LaPd2Ga in Pnma, r2SCAN structure, axes c < b < a | LAK | mean Fermi velocity: 3.77 ×10⁵ m/s
LiAu$_{3}$ intermetallic in Pm$\bar{3}$m, no. 221, relaxed using the r2SCAN functional | HSE06 | mean Fermi velocity: 11.9 ×10⁵ m/s
BaSn$_{5}$ intermetallic in P6/mmm, no. 191, relaxed using the r2SCAN functional | r2SCAN | mean Fermi velocity: 11.3 ×10⁵ m/s
ThCr2Si2-type SrRh$_{2}$As$_{2}$, relaxed using the r2SCAN functional | PBEsol | mean Fermi velocity: 5.10 ×10⁵ m/s
B2 ZrRu, relaxed using the r2SCAN functional | r²SCAN + spin-orbit coupling | mean Fermi velocity: 8.10 ×10⁵ m/s
CaAuIn2 in Cmcm, r2SCAN structure, axes a < c < b | r²SCAN + spin-orbit coupling | mean Fermi velocity: 8.19 ×10⁵ m/s
L21 Ni$_{2}$TaAl, relaxed using the r2SCAN functional | r²SCAN + spin-orbit coupling (remark: the lattice has imaginary phonons at 295 K in one or more functionals) | mean Fermi velocity: 4.27 ×10⁵ m/s
tetragonal NbRu, relaxed using the r2SCAN functional | r²SCAN + spin-orbit coupling (remark: the lattice has imaginary phonons at 295 K in one or more functionals) | mean Fermi velocity: 5.62 ×10⁵ m/s
Sc2Pd in Fd-3m, r2SCAN structure | LAK (remark: it has a gap, or nearly one, in some functional, so may be no metal) | mean Fermi velocity: 1.33 ×10⁵ m/s
lutetium ruthenium germanide (LuRuGe) in Pnma, no. 62, at the r2SCAN equilibrium geometry, lattice constants ordered b < a < c | r²SCAN + spin-orbit coupling | mean Fermi velocity: 3.11 ×10⁵ m/s
C49 ZrSi$_{2}$, r2SCAN-relaxed structure, c < a < b | HSE06 | mean Fermi velocity: 7.63 ×10⁵ m/s
OsAl intermetallic in Pm$\bar{3}$m, no. 221, relaxed using the r2SCAN functional | r²SCAN + spin-orbit coupling | mean Fermi velocity: 7.80 ×10⁵ m/s
CaZnSn intermetallic in P6$_{3}$mc, no. 186, relaxed using the r2SCAN functional | r²SCAN + spin-orbit coupling | mean Fermi velocity: 5.56 ×10⁵ m/s
ScBe$_{5}$ intermetallic in P6/mmm, no. 191, relaxed using the r2SCAN functional | LAK | mean Fermi velocity: 7.29 ×10⁵ m/s
Lu$_{3}$Ru intermetallic in Pnma, no. 62, r2SCAN-relaxed structure, c < a < b | PBEsol | mean Fermi velocity: 2.65 ×10⁵ m/s
D024 ZrPd$_{3}$ in P6$_{3}$/mmc, no. 194, relaxed using the r2SCAN functional | PBEsol | mean Fermi velocity: 5.52 ×10⁵ m/s